Calculated properties

r²SCAN run on Lu2Pb2O7 (space group Fd-3m), on the lattice of Lu2Sn2O7 finished: static dielectric constant κ = 16
SCAN run on orthorhombic ordered Hf₀.₅Ti₀.₅PdW (space group Imm2, No. 44), +0.75% uniaxial strain along [010] finished: DOS within ~0.2 eV of EF = 0.982 states/eV per atom
revTPSS run on cubic TiCr₂ (space group Fd3̄m, No. 227), -3% biaxial strain in the (001) plane finished: calculated energy band gap = 0.0 eV
vdW-DF2 run on orthorhombic ordered Al₁.₅Ga₀.₅NAs (space group Amm2, No. 38) finished: ΔEf = -0.6 eV/atom
rVV10 run on trigonal Ge₃S₂Se₂Te₂ (space group P3m1, No. 156), on the lattice of Hf3S2Se2Te2 finished: DOS within ~0.2 eV of EF = 0.679 states/eV per atom
GGA-PBEsol run on orthorhombic ZrNb₅ (space group Cmmm, No. 65), at 7.5 GPa finished: DOS within ~0.2 eV of EF = 1.488 states/eV per atom
GGA-PBEsol run on Rb2HOCl (space group P21/m) finished: volume per atom = 24 Å^3/atom
r²SCAN run on V3S3SeTe2 (space group Cm) finished: largest atomic spin magnetic moment = 1.043 Bohr magnetons